DFT results

The (011) face of orthorhombic Y₆Ir₅ (space group Immm) was studied in r²SCAN, where its work function φ equals 2.75 eV.
Within r²SCAN, interstitial Co in TaW (space group Fd-3m) is found to have an excess volume of the cell with one added Co atom over the pristine cell of 18.7 Å^3 and a net cell magnetic moment change ΔM for one added Co atom of 0.00 μ_B.
tetragonal Bi₂O₂Te (space group I4/mmm) was studied in HSE, where its computed direct gap E_g^dir equals 1.71 eV, its computed band gap in the presence of spin-orbit coupling equals 0.06 eV, its crystal density equals 9.56 g/cm³ and its signed distance to the hull of all other phases (positive above) equals 9 meV per atom.
Mg9Cu4 (space group I4/mmm) was studied in r²SCAN, where its crystal density equals 3.37 g/cm³, its signed distance to the hull of all other phases (positive above) equals 64 meV per atom, its cohesive energy E_c equals 2.41 eV atom⁻¹ and its electronic density of states at the Fermi level N(E_F) equals 0.23 per eV per atom.
The (001) face of tetragonal CaNi₂Si₂ (space group I4/mmm) (NM calculation) was studied in r²SCAN, where its work function φ equals 2.30 eV.
The (110) face of tetragonal LiNiN (space group P4/mmm) was studied in r²SCAN, where its specific surface energy equals 0.36 J/m².
monoclinic Sr₂CoTeO₆ (space group P2₁/c) was studied in r²SCAN+U, where its crystal density equals 6.02 g/cm³ and its signed distance to the hull of all other phases (positive above) equals -42 meV per atom.
Measurements on SnTe (Fm-3m) find a formation enthalpy of -61.2 kJ/mol (NaCl structure (B1), 298 K). Within r²SCAN+rVV10, rock-salt SnTe (space group Fm-3m) is found to have an E_f of -0.28 eV atom⁻¹.
monoclinic Sr₃WO₆ (space group P2₁/c) was studied in a fit to the RPA's screening (on r²SCAN's bands), where its range-separation parameter equals 1.39 Å⁻¹.
Within r²SCAN, the (010) surface of La4ON3 (space group Cmmm) is found to have a specific surface energy of 0.70 J/m².
eta-Ta2N3 (space group Pnma) was studied in r²SCAN, where its elongation of the equilibrium crystal habit equals 1.02 and its average surface energy of the equilibrium crystal shape equals 1.961 J/m².
Within r²SCAN, the (131) face of monoclinic Hf₅TiN₆ (space group C2/m) is found to have a work function φ of 2.17 eV.
The (111) face of orthorhombic Sc₃Se (space group Pnma) was studied in r²SCAN, where its specific surface energy equals 1.19 J/m².
A neutral Pt monovacancy (VPt) in L1₂-ordered Pt₃Ag was studied in r²SCAN with the RPA's correction, where its RPA-corrected E_f(V_Pt) equals 1.27 eV.
The (10-13) face of hexagonal LaScNiP₂ (space group P6₃mc) (NM calculation) was studied in r²SCAN, where its specific surface energy equals 1.41 J/m².
Within G0W0@r²SCAN, Cd5Te4S (space group R3m) (start: r²SCAN) is found to have a lowest direct QP gap from one-shot GW starting from r2SCAN of 1.35 eV and a r2SCAN-based G0W0 direct–fundamental gap difference of 0.00 eV.